According to HSE, ScCo2Sn (space group Fm-3m) (+1.5% biaxial strain parallel to (001)) has a total magnetic moment per atom of 0.77 μB/atom. As measured, unstrained ScCo2Sn (Fm-3m) has a saturation moment per atom of 0.255 μB (at 4.2 or 5 K).
According to SG4, ScCu4ZnAl2 (space group P4/mmm) has an enthalpy of formation of -0.24 eV atom⁻¹.
According to r2SCAN+rVV10, PbZnSe2 (space group R3m) has a directional harmonic mean hole mass ⟨1/m_h*⟩⁻¹ of 0.680 m0.
At the PET-OMAD-S (machine-learned potential) level, MgTiAu4 (space group Cmmm) shows an enthalpy of formation of -0.51 eV atom⁻¹.
At the GGA-PBEsol level, Hf4AsC2S (space group P-6m2) (fixed Hf4AuC2S cell) shows an electrical resistivity at 300 K of 29.6 micro-ohm cm.
According to HSE, Co2RuSn (space group Fm-3m) has a calculated band gap E_g of 0.00 eV.
At the PET-OMat-S (machine-learned potential) level, Ta2Cu (space group Fmmm) shows a Voigt–Reuss–Hill shear modulus of 60.13 GPa, a modulus of elasticity (Hill average) of 161.5 GPa, a polycrystalline Poisson's ratio ν (Hill average) of 0.343, a polycrystalline longitudinal sound velocity of 4.166 km/s, a v_t (polycrystal) of 2.037 km/s and a Θ_D (elastic) of 268.9 K.
According to LDA (VWN), V2Co3 (space group I4/mmm) (remark: doubtful) has a total magnetic moment per atom of 0.36 μB/atom.